First-principles data

When Sr3OTe2 in #62 is calculated with DFT (r2SCAN), the cell volume per atom is 31.6 A^3/atom.

When TlCu23Ta8Se32 in #111 is calculated with r²SCANh, the enthalpy of formation is -0.62 eV/atom.